DFT results

## OH-terminated α-cristobalite SiO2(101) with 4.9 single Si-OH groups per nm², band of the C-C stretch of CH bonded to two C and Mg (mixed with the bend of CH bonded to two C and Mg; the higher in wavenumber of 2 such; 2 modes per cell) at the reacting site after the step O-SiMe3* + MgCp2 → O-Mg(C5H5)* + Si(C5H5)Me3 (earlier: SiMe3(NMe2) binds at O-H and loses NMe2 as HNMe2), supercell cross-section 1.6 nm²
GGA-PBEsol results
remark: the product may have lower forms
mean internuclear distance r of the bonds taking part in the stretch: 1.422 Å

## bixbyite La2O3, substitutional arsenic impurity at the lanthanum site, substitutional site 8a, coordination number 6 with O ligands, mean bond length at the site 2.45 Å
HSE results
remark: a further charge may be stable
highest stable charge state: 2 e
minimum stable charge state: 0.00 e

## α-quartz GeO2, vacancy–yttrium defect pair (V_O–Y_Ge), defect charge of +1
r²SCAN results
remark: such values missed their lab check
O 1s XPS binding energy shift from the pristine host (initial-state approximation, one atom 3.3 Å away from the defect center): 0.78 eV
Ge 2p XPS binding energy shift from the pristine host (initial-state approximation, one atom 3.5 Å away from the defect center): 0.58 eV
initial-state O 1s ΔBE referenced to the defect-free host (1 atom, distance to defect center 3.7 Å, algebraic minimum over 2 nonequivalent sites at that distance): -0.92 eV
initial-state chemical shift of the oxygen 1s binding energy, referenced to the perfect lattice, for the atom with the higher value of 2 distinct kinds lying 3.7 Å from the centre of the defect: 0.91 eV
Ge 2p XPS binding energy shift from the pristine host (initial-state approximation, one atom 3.7 Å away from the defect center): 0.81 eV
O 1s XPS binding energy shift from the pristine host (initial-state approximation, one atom 3.8 Å away from the defect center): -0.89 eV

## Zn diffusion in the fcc Rh matrix, away from grain boundaries
RPBE results
remark: the same calculation in r2SCAN missed its lab check
substitutional Zn energy relative to the most stable Zn site there: 0.00 eV
energy of the Zn–vacancy pair on the Rh lattice sites above the Zn ground-state configuration there: 1.65 eV

## amorphous In-Ga-Zn-O (In:Ga:Zn = 1:3:6), Zn atom (with a share of the trapped electrons; neighbours O at 1.99, 2.05 and 2.11 Å; nearest metal Ga at 2.41 Å; 4.47 Å from the defect) at an O vacancy holding one H (charge -1; as H on metal; the missing O was bonded to 1 Ga and 3 Zn; nearest metals Ga at 1.8 Å, Zn at 2.0 Å, Zn at 2.0 Å, Zn at 2.6 Å and In at 3.3 Å)
r²SCAN results
remark: such values missed their lab check; a learned potential made the glass; it may ionize in a larger cell; metals trap two of the electrons, and in HSE06 such forms are almost never as stable as charge +1
⁶⁷Zn NQCC (C_Q): 29.9 MHz
asymmetry η_Q of the quadrupole coupling tensor: 0.46

## β-PbF2(111), reaction Pb* + 2 F* + CO(g) → Pb vacancy + PbF2(CO)(g) at a top Pb atom (originally bonded to 7 F), 1.35 nm² cell
ωB97M-V//r2SCAN+rVV10 results
remark: not checked against measurements; the vacancy's form may be peculiar to r2SCAN+rVV10
energy of the overall reaction per atom removed: 2.71 eV

## GaP (F-43m), recoiling P atom, bonded to 4 Ga, 144-atom cell at 0 K, kicked about 3° off [111], 68° from pointing at a bonded neighbour, on a line that passes 2.0 Å from the Ga atom 4.0 Å ahead, one trajectory after a recoil of 11.9 eV
r2SCAN molecular dynamics results
primary knock-on atom (PKA) kinetic energy E_k at a simulation time of 435 fs: 0.17 eV
primary knock-on atom (PKA) kinetic energy E_k at a simulation time of 651.94 fs: 0.24 eV

## gas-phase protolysis Ru(MeCp)2 + CH3OH → Ru(CH3O)(MeCp) + MeCpH, MeCpH: 1-methylcyclopentadiene
PW6B95-D3(BJ)//ωB97X-D3(BJ) results
remark: the same calculation in ωB97M-V missed its lab check on activation energies; the saddle lies below the separated products
ΔH‡(298 K) relative to separated reactants on the singlet surface: 200.9 kJ mol⁻¹

## TiTaN2 (I41/amd), Au migration by the vacancy mechanism, an ordered alloy, on N's site, paired with a vacancy of N
RPBE on r2SCAN geometries results
remark: the same calculation in r2SCAN missed its lab check; diffusion in real samples may be far faster
E_a for diffusion, equilibrium c_v, vs. N2: 3.62 eV

## amorphous In-Ga-O with In:Ga = 1:1, In atom (bonded to 5 O; 3.96 Å from the defect) at interstitial H (charge -1; as H on metal; nearest metals Ga at 1.7 Å, In at 1.9 Å, Ga at 2.9 Å, Ga at 3.0 Å and In at 3.5 Å)
LAK on r2SCAN geometries results
remark: such values missed their lab check, which had only other elements; a learned potential made the glass; usually not the lowest form at this charge
¹¹⁵In quadrupole coupling C_Q (eQV_zz/h): 286 MHz

## interstitial H near SiO2 on Si-strained Si0.75Ge0.25(110), 2.2 Å into Si0.75Ge0.25 from interface 1, Si coordination 2 (charge +1) and 1 (charge -1)
TASK results
remark: one site in one model; shallow levels aren't counted
stable charge state q at E_F = E_V (Si0.75Ge0.25): 1 e
stable charge state at the CBM of Si0.75Ge0.25: -1 e

## AlN, nitrogen–hafnium defect pair (N_i–Hf_Al), charge +1, spin 1/2, about C1 symmetry, nucleus: N with 1 N at 1.34 Å, 2 Al at 1.86 to 1.93 Å and 1 Hf at 2.14 Å, part of the defect, 1.34 Å from the atom with the most spin
r2SCAN on HSE06 geometries results
remark: in a test radical the isotropic part was over 25% off the all-electron value
¹⁴N isotropic hyperfine coupling constant: 15.7 MHz
¹⁴N dipolar HFCC A_dip (A∥ = A_iso + 2A_dip): 15.8 MHz

## N vacancy close to the Si(001)/Si2N2O interface, depth 0.2 Å in Si (interface 1), site coordinated by 3 Si
r²SCAN results
remark: one site in one model; the same calculation in HSE06 missed its lab check
energy of the 0/-1 charge transition level above the valence-band maximum of silicon: 0.53 eV

## the gas-phase protolysis Si(CH3)3(N(CH3)2) + CH3SH → Si(CH3)2(N(CH3)2)(SCH3) + CH4
ωB97M-V//ωB97X-D3(BJ) results
remark: this method missed its lab check on activation energies
ΔH‡(298 K) relative to separated reactants on the singlet surface: 201.1 kJ mol⁻¹

## Cl/h-BN (one atom on a free-standing monolayer with a single N vacancy), faces of the relaxed defect differ, and one is labelled the upper face
rev-vdW-DF2 on r2SCAN+rVV10 geometries results
remark: barely checked against measurements
binding energy at the most stable site (relative to the free atom, positive if bound): 4.62 eV
relative energy at the most stable site, ½ Cl2 reference: -3.21 eV
energy relative to an adatom on the pristine sheet, at its deepest site: -3.88 eV

## W (Pm-3n), interstitial sulfur atom, energetically preferred site, S with 5 neighboring W, referenced to S2 gas
PBEsol on rescaled r2SCAN geometries results
remark: not checked against measurements
energy of solution ΔE_sol (ZPE not included): 2.77 eV
heat of solution with the ZPE correction calculated in r2SCAN: 2.84 eV

## SiH2I adsorbed on Si-terminated NiSi2(111) precovered with 8.7 Cl per nm², 1.15 nm² cell
RPBE//rev-vdW-DF2 results
remark: the same calculation in rev-vdW-DF2 missed its lab check on clean surfaces; the surface itself rearranges; an adsorbed state may be short-lived
formation energy taking SiH4(g), HI(g) and H2(g) as reference states: 1.01 eV
E_ads − E_ads(clean surface), positive if weaker: 1.94 eV

## Al7BN8 (Cm), substitutional gadolinium impurity at the aluminum site, chemically ordered alloy, 4b site, 4 N neighbors, mean bond length 1.90 Å
HSE results
remark: the carriers may be the host's own; a charge may not be stable; the host's gap may be too narrow; 4f levels left out
trap level E_t − E_v (1-/2-): 4.68 eV
trap depth E_c − E_t (1-/2-): 0.37 eV

## Sc–O bond cleavage in Sc(OH)2(H2O)-OSc(OH)2(H2O) (a cluster model of Sc2O3) by F⁻ in aqueous solution, extra explicit waters: 3, etchant: 1 M, path: new group binds to the metal first
ωB97M-V/C-PCM//B3LYP-D4 results
remark: this method missed its lab check; the change with temperature is unreliable; the metal has fewer neighbors than in many solids, so may react far more easily than its film; the metal may hold too few waters; ωB97M-V's barriers on metals are below measured ones; forms with a further bridge, which can be much lower, were left out
log10 of the Eyring rate constant per bond (s⁻¹) at 80 °C and 1 M etchant: 8.2

## zinc-blende SiC, substitutional gallium impurity at the silicon site, 3C polytype, charge 0, spin 1/2, about C3v symmetry, nucleus: Si with 4 C at 1.88 to 1.89 Å, 3.47 Å from the atom with the most spin, mean of 3 alike
HSE results
remark: the isotropic part lacks core polarization
Fermi-contact hyperfine coupling a for silicon-29: 6.43 MHz
²⁹Si anisotropic hyperfine parameter b (with A∥ = a + 2b): -0.15 MHz

## ruthenium at the Σ17 (410)[001] symmetric tilt boundary in face-centered cubic copper, area per solute atom of 0.79 nm²
RPBE results
remark: the same calculation in r2SCAN missed its lab check
segregation energy at the most stable site, relative to a substitutional site in bulk Cu (negative = favorable segregation): -0.04 eV

## substrate-free ZrO2 film 6 cation layers thick, cut parallel to the (101) plane of the tetragonal P42/nmc crystal, hkl for a 3.6 × 3.6 × 5.2 Å cell, adsorbate-free, 2 Zr → Nd substitution + 1 O vacancy per 45 Å² cell, Nd in cation layer 2 (surface = 1)
LDA on r2SCAN+rVV10 geometries results
remark: not checked against measurements
solution energy of Nd taking up hexagonal Nd2O3 and giving off monoclinic ZrO2: -0.555 eV per Nd
change in vacuum-level offset upon doping (face nearer the dopants minus far face): -1.11 eV

## Zn substituting for Cu at the (112)[1-10] symmetric tilt grain boundary in θ-CuAl2, substituting on the most open Cu site, one solute atom per 0.83 nm²
r²SCAN results
remark: not checked against measurements
ΔE_seg from a substitutional site in bulk CuAl2 (negative = attractive): -0.12 eV

## amorphous In-Zn oxide (In:Zn = 2:1), O atom (bonded to 4 In; 2.47 Å from the defect) at interstitial H (charge -1; as a hydroxyl; nearest metals Zn at 2.4 Å, In at 2.5 Å, Zn at 2.8 Å, Zn at 2.8 Å and Zn at 2.9 Å)
HSE06 on r2SCAN geometries results
remark: such values missed their lab check; a learned potential made the glass; it may ionize in a larger cell; metals trap two of the electrons, and in HSE06 such forms are almost never as stable as charge +1; includes a lasting rearrangement of the glass
¹⁷O quadrupole coupling constant (C_Q): 3.40 MHz

## reaction AlH2(EtCp)* → AlH2* + (EtCp)* on Al/Ru-terminated RuAl(110)
RPBE//rev-vdW-DF2 results
remark: an adsorbate's ring lies on the surface, and has nearly left its metal; close to its periodic image, so may depend on the cell's size; the barrier may be too low, as DFT didn't follow the whole path
activation barrier relative to the adsorbed reactant: 1.08 eV

## a 2-atom Zn cluster on bare wurtzite ZnO(10-10), lowest form found, unreacted with the surface
HSE06+D3(BJ)//r2SCAN+rVV10 results
remark: the same calculation in r2SCAN+rVV10 missed its lab check
energy per atom to break the cluster up completely into isolated adatoms on the surface: -0.06 eV
adatom detachment energy (one atom, final state an isolated adatom): -0.13 eV
E_bind per atom, free-atom reference (positive = stable): 0.86 eV

## Ir (Fm-3m), cleavage through a sheet of interstitial B in the (111) plane, Γ_B = 3.91 nm⁻² (1 per 4 primitive 2D cells), cell charge q = 0, cleaved between atomic planes spaced by 2.22 Å
RPBE on rescaled r2SCAN geometries results
remark: not checked against measurements
change in rigid work of separation per B atom relative to the pure crystal: -0.71 eV
rigid-block cohesive strength estimated at the separation of maximum traction in r2SCAN: 32.4 GPa
relative change in peak traction compared with the pure crystal, estimated at the r2SCAN peak opening: -13.2 %

## MoP (P-6m2), bismuth diffusing by the vacancy mechanism, on the P sublattice, in a pair with one P vacancy
RPBE on r2SCAN geometries results
remark: not checked against measurements
E_b(solute–vacancy), with E_b > 0 for attraction: 0.16 eV

## C (Fd-3m), Al on C's site at the 30° Shockley partial, Burgers vector 1/6⟨112⟩, line along ⟨110⟩, glide plane (111), core structure: glide set, with its core atoms paired along the line, one defect per 10.1 Å of line
HSE06 on r2SCAN geometries results
remark: the same calculation in r2SCAN missed its lab check in Si
dislocation binding energy for a Fermi level 0.07 eV above the valence band maximum, positive if attractive: 3.18 eV
dislocation binding energy for a Fermi level 5.13 eV above the valence band maximum, positive if attractive: 2.38 eV

## PtSSe on SnS2 with the Se plane at the interface (Se-Pt-S upward), AbC BcA stacking, anion positions in capital letters, lowest plane first, strained to remove the lattice mismatch
rev-vdW-DF2 with spin-orbit coupling results
remark: not checked against measurements
valence-band maximum (VBM) energy referenced to the upper vacuum level, at a fraction 0.41 of the path from Γ to K: -6.425 eV
share of the VBM partial charge density in layer 1 from the bottom: 1 %
share of the VBM partial charge density in layer 2 from the bottom: 99 %
CB edge position (M point) vs. top vacuum level: -6.074 eV
CBM weight on layer 1 from the bottom: 96 %
CBM weight on layer 2 from the bottom: 4 %

## aqueous cleavage of the Si-Si bond of SiH(OSiH3)2-SiH3 (a cluster model of silicon's native oxide) by HF2⁻ with NH4⁺, associative reaction path, 1 M etchant as a preformed complex, 3 added explicit waters
ωB97M-V/C-PCM//B3LYP-D4 results
remark: this method missed its lab check; the change with temperature is unreliable; B3LYP-D4 and ωB97M-V disagree, so the saddle may be misplaced
log10 k (Eyring, per bond, k in s⁻¹, 80 °C, 1 M preassociated etchant): -0.7

## antipolar Pbca phase of Hf0.5Zr0.5O2 with Al and P substituted on 6.25% and 6.25% of the cation sites, respectively, fully relaxed, single Hf14Zr14Al2P2O64 SQS
GGA-PBEsol results
remark: not checked against measurements
shortest pseudocubic lattice parameter: 5.014 Å
second-longest pseudocubic lattice parameter: 5.068 Å
longest edge of the pseudocubic cell: 5.164 Å